Computed values

Crystal & Symmetry & System & Method & Remark & Result \\
\hline
wurtzite AlN & P63mc & P on Al's site, net spin 0 μB at charge +2 and 1 μB at charge +1 & HSE06 hybrid DFT & one charge is never the lowest (negative U) & transition level above valence band (+2/+1) 4.74 eV; transition level below conduction band (+2/+1) 0.85 eV \\
m-phase ZrO2 (P21/c) containing germanium at 6.25% and tin at 6.25% of all cations & - & stress-free, one quasi-random Zr28Ge2Sn2O64 cell & DFT-LDA & not checked against measurements & energy relative to the polar Pca21 phase -26.2 meV per formula unit \\